[PET-OMAD-S (machine-learned potential)] AsBeGeP (I212121): Voigt–Reuss–Hill shear modulus = 51.31 GPa, isotropic Young's modulus in the Voigt–Reuss–Hill (VRH) scheme = 126.2 GPa, ν_VRH = 0.229, longitudinal sound velocity v_l (polycrystalline) = 5.872 km/s, speed of sound (shear waves, polycrystal) = 3.480 km/s, elastic Debye temperature θ_D = 434.8 K
[PET-OMAD-S (machine-learned potential)] MgSnN2 (I-42d): Voigt–Reuss–Hill shear modulus = 58.79 GPa, isotropic Young's modulus in the Voigt–Reuss–Hill (VRH) scheme = 152.6 GPa, elastic constant C11 = 168.1 GPa, elastic constant C12 = 99.36 GPa, elastic constant C13 = 105.8 GPa, elastic constant C33 = 173.9 GPa
[PET-OMat-S (machine-learned potential)] AlGa3InP5 (Cm): Voigt–Reuss–Hill shear modulus = 43.46 GPa, isotropic Young's modulus in the Voigt–Reuss–Hill (VRH) scheme = 108.8 GPa, max. Γ phonon freq. (computed cell) = 423.8 cm⁻¹, enthalpy of mixing ΔH_mix from the Imm2 end members Ga4AlP5 and In4AlP5 = 9.849 meV/atom, ν_VRH = 0.251, calculated Vickers hardness (empirical relation) = 6.563 GPa
[PET-MAD-S 1.6 (machine-learned potential)] RbRhS2 (R-3m): Voigt–Reuss–Hill shear modulus = 39.06 GPa, isotropic Young's modulus in the Voigt–Reuss–Hill (VRH) scheme = 98.88 GPa, elastic constant C11 = 142.7 GPa, elastic constant C12 = 45.01 GPa, elastic constant C13 = 41.96 GPa, elastic constant C33 = 99.56 GPa
[PET-OMAD-S (machine-learned potential)] BNbO4 (I41/amd): Voigt–Reuss–Hill shear modulus = 139.3 GPa, isotropic Young's modulus in the Voigt–Reuss–Hill (VRH) scheme = 354.4 GPa, elastic constant C11 = 498.8 GPa, elastic constant C12 = 32.48 GPa, elastic constant C13 = 187.3 GPa, elastic constant C33 = 573.4 GPa
[PET-MAD-S 1.6 (machine-learned potential)] Cd2SnGeAs4 (I-42m): Voigt–Reuss–Hill shear modulus = 26.59 GPa, isotropic Young's modulus in the Voigt–Reuss–Hill (VRH) scheme = 69.07 GPa, elastic constant C11 = 78.16 GPa, elastic constant C12 = 45.28 GPa, elastic constant C13 = 45.87 GPa, elastic constant C33 = 85.44 GPa
[rVV10] GePTe3 (R-3): Voigt–Reuss–Hill shear modulus = 11.61 GPa, isotropic Young's modulus in the Voigt–Reuss–Hill (VRH) scheme = 29.12 GPa, elastic constant C11 = 58.05 GPa, elastic constant C12 = 20.41 GPa, elastic constant C13 = 9.75 GPa, elastic constant C33 = 17.31 GPa
[MACE-MPA-0 (machine-learned potential)] Ba3GeS5 (P-43m): Voigt–Reuss–Hill shear modulus = 12.61 GPa, isotropic Young's modulus in the Voigt–Reuss–Hill (VRH) scheme = 34.27 GPa, elastic constant C11 = 53.57 GPa, elastic constant C12 = 34.06 GPa, elastic constant C44 = 14.96 GPa, max. Γ phonon freq. (computed cell) = 365.1 cm⁻¹
[PET-OMat-S (machine-learned potential)] Ag2CuGeTe4 (I-42m): Voigt–Reuss–Hill shear modulus = 12.65 GPa, isotropic Young's modulus in the Voigt–Reuss–Hill (VRH) scheme = 34.66 GPa, elastic constant C11 = 51.82 GPa, elastic constant C12 = 37.05 GPa, elastic constant C13 = 40.66 GPa, elastic constant C33 = 61.47 GPa
[PBEsol] calcium difluoride (P42/mnm): Voigt–Reuss–Hill shear modulus = 23.17 GPa, isotropic Young's modulus in the Voigt–Reuss–Hill (VRH) scheme = 62.63 GPa, elastic constant C11 = 77.12 GPa, elastic constant C12 = 67.52 GPa, elastic constant C13 = 53.53 GPa [observed: CaF2 (fluorite, Fm-3m): shear modulus = 42.4 GPa (298 K, isotropic average); CaF2 (phase not stated): Young's modulus = 112.6 GPa (polycrystal, 195 K, Hill average computed from single-crystal elastic constants)]
[MACE-MPA-0 (machine-learned potential)] Fe7Ga (I4/mmm): Voigt–Reuss–Hill shear modulus = 81.58 GPa, isotropic Young's modulus in the Voigt–Reuss–Hill (VRH) scheme = 213.0 GPa, elastic constant C11 = 314.4 GPa, elastic constant C12 = 79.13 GPa, elastic constant C13 = 154.3 GPa, elastic constant C33 = 237.1 GPa
[PBEsol] ordered Sc0.875In0.125N (I4/mmm): Voigt–Reuss–Hill shear modulus = 152.0 GPa, isotropic Young's modulus in the Voigt–Reuss–Hill (VRH) scheme = 366.8 GPa, elastic constant C11 = 397.2 GPa, elastic constant C12 = 113.9 GPa, elastic constant C13 = 115.2 GPa, elastic constant C33 = 390.4 GPa
[LDA] HgMg2Se4Zn (Pmm2): Voigt–Reuss–Hill shear modulus = 17.89 GPa, isotropic Young's modulus in the Voigt–Reuss–Hill (VRH) scheme = 48.55 GPa, max. Γ phonon freq. (computed cell) = 295.7 cm⁻¹, ν_VRH = 0.356, longitudinal sound velocity v_l (polycrystalline) = 3.905 km/s, speed of sound (shear waves, polycrystal) = 1.844 km/s
[HSE06] BaSrZrPdO6 (F-43m): Voigt–Reuss–Hill shear modulus = 101.6 GPa, isotropic Young's modulus in the Voigt–Reuss–Hill (VRH) scheme = 255.2 GPa, max. Γ phonon freq. (computed cell) = 804.8 cm⁻¹, ν_VRH = 0.256, longitudinal sound velocity v_l (polycrystalline) = 6.888 km/s, speed of sound (shear waves, polycrystal) = 3.948 km/s
[PET-OMAD-S+D3(BJ) (machine-learned potential)] AlPS3 (C2/m): Voigt–Reuss–Hill shear modulus = 15.36 GPa, isotropic Young's modulus in the Voigt–Reuss–Hill (VRH) scheme = 39.32 GPa, max. Γ phonon freq. (computed cell) = 501.4 cm⁻¹, ν_VRH = 0.280
[BEEF-vdW] CsGeSb (P3m1): Voigt–Reuss–Hill shear modulus = 12.88 GPa, isotropic Young's modulus in the Voigt–Reuss–Hill (VRH) scheme = 32.27 GPa, elastic constant C11 = 43.57 GPa, elastic constant C12 = 11.73 GPa, elastic constant C13 = 13.09 GPa, elastic constant C33 = 33.62 GPa